With r²SCAN, we obtain for As1 Eu1 K1 O4 in P2₁/m, monoclinic a volume of 17.4 Å³ per atom.
Calculations on As3 Co6 Mg1 P1 in P6̄m2, hexagonal with r²SCAN yield a quadrupole coupling size (As) of 57.1 MHz, a highest NQR line (As) of 31.7 MHz, a field gradient Vzz (P) of -0.91 ×10²¹ V/m² and a field gradient's asymmetry (P) of 0.18.
With r²SCAN, we obtain for Au7 Mg2 Pd2 in Immm, orthorhombic a colour CIELAB (L*) of 80, a colour CIELAB (a*) of 3, a colour CIELAB (b*) of 3 and a colour CIELAB (C*) of 4.
Calculations on Ca3 Cu4 Ge4 in Immm, orthorhombic with r²SCAN yield a mean Bader basin volume (Ca) of 13.1 Å³, a mean Bader basin volume (Cu) of 16.0 Å³ and a mean Bader basin volume (Ge) of 23.8 Å³.